Task: estimate the HISS result for Ge DB with Ge_2O backbonding near the HfO₂/Ge(001) interface (0.4 Å into the Ge from interface 2, the lower (001) face of Ge against HfO2, total charge 0, reaction: Ge-H + H2O → Ge-OH + H2) (remark: one path at one site in one model; an end point may not be fully relaxed; may include a change elsewhere in the stack; not checked against measurements).
Answer: energy of the final state relative to the neutral passivated site alone and H2O in the gas -0.04 eV

Task: estimate the HSE06 hybrid DFT result for Si dangling bond back-bonded to one Ge, one O and one Si near the interface of HfO₂/SiO₂ on Si₀.₅Ge₀.₅(001) pseudomorphically strained to Si (0.4 Å into the Si0.5Ge0.5 from interface 4, the lower (001) face of Si0.5Ge0.5 against SiO2, total charge 0, reaction: Si-H + H2O → Si-OH + H2) (remark: one path at one site in one model; the products have a lower arrangement; not checked against measurements).
Answer: energy of the final state relative to the neutral passivated site alone and H2O in the gas -0.18 eV

Q: What does HSE06 hybrid DFT give for an O₂Ge-back-bonded Ge dangling bond near the GeO₂/Ge(001) interface of model 2 (1.1 Å into the amorphous GeO2 from interface 1, total charge 0, reaction: Ge-H + H2O → Ge-OH + H2) (remark: one path at one site in one model; an end point may not be fully relaxed; the path dips below its end; not checked against measurements)?
A: The energy of the final state relative to the neutral passivated site alone and H2O in the gas is 0.49 eV.